crystal & space group & case & method & work function Φ [eV] \\
\hline
tetragonal Zr$_{2}$Ag$_{2}$Al & P4/mbm & (301) surface plane & DFT-r2SCAN & 3.73 \\
tetragonal HfAl$_{2}$Ge & I4/mmm & (110) surface plane & DFT-r2SCAN & 4.10 \\